Simulation summary

| crystal | symmetry | case | method | remark | result |
|---|---|---|---|---|---|
| diamond cubic Si | Fd-3m | Mg_Si defect, charge +1, Td symmetry, atom: the defect's Mg, with 4 Si as neighbours | RPBE at r2SCAN's lattice | - | ω_E (stiffest axis, all other atoms clamped, 64-site cell, 1 k-point) 253 1/cm |
| wurtzite GaN | P63mc | Li_Ga–Si_Ga, charge -1, Cs symmetry, atom: the defect's Si, with 4 N as neighbours | r²SCAN | further local modes may be missing | ω_E (stiffest axis, all other atoms clamped) 584 1/cm; Einstein-oscillator wavenumber ν̃_E for one atom vibrating along its second-stiffest axis in an otherwise rigid lattice 523 1/cm; single-atom vibrational frequency in the softest direction with all other atoms frozen 515 1/cm |
| polar orthorhombic HfO2 | Pca21 | N_O–H_i, charge 0, at a 3-fold site of O, C1 symmetry, atom: the defect's H, with 1 N and 2 Hf as neighbours | r²SCAN | - | ω_E (stiffest axis, all other atoms clamped) 3328 1/cm; Einstein-oscillator wavenumber ν̃_E for one atom vibrating along its second-stiffest axis in an otherwise rigid lattice 919 1/cm; single-atom vibrational frequency in the softest direction with all other atoms frozen 796 1/cm |
| zincblende AlAs | - | O_As–H_i, charge 0, Cs symmetry, atom: the defect's H, with 2 Al as neighbours | r²SCAN | further local modes may be missing | ω_E (stiffest axis, all other atoms clamped) 1604 1/cm; Einstein-oscillator wavenumber ν̃_E for one atom vibrating along its second-stiffest axis in an otherwise rigid lattice 728 1/cm; single-atom vibrational frequency in the softest direction with all other atoms frozen 608 1/cm |
| wurtzite AlN | P63mc | C_Al defect, charge +1, C3v symmetry, atom: the defect's C, with 4 N as neighbours | r²SCAN | - | ω_E (stiffest axis, all other atoms clamped) 726 1/cm; Einstein-oscillator wavenumber ν̃_E for one atom vibrating along its second-stiffest axis in an otherwise rigid lattice 703 1/cm; single-atom vibrational frequency in the softest direction with all other atoms frozen 702 1/cm |
| beta-Si3N4 | P63/m | B_Si–P_Si, charge 0, C1 symmetry, atom: the defect's P, with 4 N as neighbours | r²SCAN | - | ω_E (stiffest axis, all other atoms clamped) 659 1/cm; Einstein-oscillator wavenumber ν̃_E for one atom vibrating along its second-stiffest axis in an otherwise rigid lattice 602 1/cm; single-atom vibrational frequency in the softest direction with all other atoms frozen 593 1/cm |
| zircon-type HfSiO4 | - | Si_Hf–V_O, charge +2, Cs symmetry, atom: the defect's Si, with 6 O and 1 Si as neighbours | r²SCAN | - | ω_E (stiffest axis, all other atoms clamped) 455 1/cm; Einstein-oscillator wavenumber ν̃_E for one atom vibrating along its second-stiffest axis in an otherwise rigid lattice 414 1/cm; single-atom vibrational frequency in the softest direction with all other atoms frozen 408 1/cm |
| ordered Hf0.5Zr0.5O2 | Pc | Al_Hf–H_i, polar orthorhombic phase, Hf and Zr in alternate (001) planes, charge 0, C1 symmetry, atom: the defect's Al, with 6 O and 1 H as neighbours | r²SCAN | - | ω_E (stiffest axis, all other atoms clamped) 429 1/cm; Einstein-oscillator wavenumber ν̃_E for one atom vibrating along its second-stiffest axis in an otherwise rigid lattice 375 1/cm; single-atom vibrational frequency in the softest direction with all other atoms frozen 355 1/cm |